First-principles data

compound; symmetry; system; functional; remark; result
clinoenstatite (magnesium metasilicate); -; substitutional lithium on the magnesium site, at (0.24, 0.01, 0.46) on a 4e lattice site; r²SCAN with HSE06 band edges; further charges may be stable; "unpaired electrons (charge 0) 1; unpaired electrons (charge -1) 0.00"
Mg2CdZnSe4; I-42m; N on Se's site; r²SCAN+rVV10 with HSE06 band edges; -; "unpaired electrons (charge +1) 0.00; unpaired electrons (charge 0) 1; unpaired electrons (charge -1) 0.00"
monoclinic BIT; -; substitutional vanadium on the titanium site, position 2a, x/a = 0.58, y/b = 0.25, z/c = 0.36; r²SCAN with HSE06 band edges; -; "unpaired electrons (charge +1) 0.00; unpaired electrons (charge 0) 1; unpaired electrons (charge -1) 2; unpaired electrons (charge -2) 3"
thoreaulite (SnTa2O6); -; vacant oxygen site, Wyckoff position 8f (0.07, 0.08, 0.59); r²SCAN with HSE06 band edges; further charges may be stable; "unpaired electrons (charge +2) 0.00; unpaired electrons (charge +1) 1; unpaired electrons (charge 0) 0.00"